Calculated properties

We ran RPBE on r2SCAN geometries on dissolved Cu in MoN (space group Pnma) (rich limits set by the pure elements or spontaneous vacancies, ignoring other compounds) (remark: the same calculation in r2SCAN missed its lab check; the perfect host can distort, which makes this less sure; this route is in doubt) and found that its equilibrium activation energy Q for diffusion via Mo vacancies in the Mo-rich limit, measured from its lowest-energy site is 2.79 eV and its Q (V_Mo mechanism, equilibrium, N-rich, from the most stable site) is 2.35 eV.